Calculated properties

At the DFT (PBE) level, Cs2AgGaCl6 in P-3m1 (+2.4% uniaxial strain along [0001], other dimensions held) (remark: without LO-TO splitting) shows an ω<sub>max</sub>(Γ) of 253 cm^-1.
At the RPBE level, SnIn<sub>2</sub>Pd<sub>9</sub> in No. 164 (remark: doubtful) shows a density of electronic states g(E) within roughly 0.4 eV on either side of the Fermi level of 0.577 states/eV per atom.